Simulation summary

ClFNTa (C2/m)
functional: HSE
calculated band gap: 3.48 eV

BiO<sub>3</sub>Sr (R-3)
functional: HSE
calculated band gap: 1.32 eV

EuIn15Te7Se16I (P1)
functional: HSE
calculated band gap: 1.84 eV

B<sub>3</sub>CaGaO<sub>7</sub> (Cmme)
functional: HSE
calculated band gap: 6.76 eV

La<sub>3</sub>Li<sub>3</sub>O<sub>12</sub>W<sub>2</sub> (Ia-3d)
functional: HSE
calculated band gap: 4.70 eV

BiIn<sub>2</sub>S<sub>6</sub>Sb (Pmn2<sub>1</sub>)
functional: r2SCAN+rVV10
calculated band gap: 1.68 eV

O<sub>40</sub>P<sub>7</sub>Ti<sub>5</sub>W<sub>4</sub> (P1)
functional: r2SCAN+U
calculated band gap: 1.33 eV

Ge<sub>3</sub>In<sub>2</sub>O<sub>12</sub>Sr<sub>3</sub> (Ia-3d)
functional: HSE
calculated band gap: 4.52 eV

H<sub>2</sub>Hf<sub>2</sub>N<sub>2</sub>O (R-3m)
functional: r2SCAN+D4
calculated band gap: 0.00 eV

CuSc3O6 (P-1)
functional: r²SCAN
calculated band gap: 0.47 eV

KScTe<sub>2</sub> (R-3m)
functional: HSE
calculated band gap: 1.56 eV

lanthanum rhodium oxide (Pnma)
functional: HSE
calculated band gap: 2.15 eV
experiment: band gap 1.35 eV